Q: What does DD-PBE0 on HSE06 geometries give for Si-site As paired with Si-site Ti in 4H-SiC (4H polytype, charge 0, spin 1/2, on the hexagonal site of Si and the quasi-cubic site of Si, about Cs symmetry, nucleus: C with 3 Si at 1.83 to 1.84 Å and 1 Ti at 2.07 Å, 2.07 Å from the atom with the most spin)?
A: The ¹³C isotropic hyperfine parameter a_iso is -8.79 MHz, the ¹³C anisotropic hyperfine parameter b (A∥ = a + 2b) is 1.34 MHz and the N↑ − N↓ in the atom's Voronoi cell is 0.021 electrons.

Q: What does r2SCAN on HSE06 geometries give for substitutional Mg paired with substitutional O in C [Fd-3m] (charge +1, spin 3/2, about Cs symmetry, nucleus: C with 4 C at 1.53 to 1.55 Å, 2.33 Å from the atom with the most spin, mean of 2 alike) (remark: the ground state is unsure; in a test radical the isotropic part was over 25% off the all-electron value)?
A: The ¹³C isotropic hyperfine parameter a_iso is 15.0 MHz and the ¹³C anisotropic hyperfine parameter b (A∥ = a + 2b) is 1.90 MHz.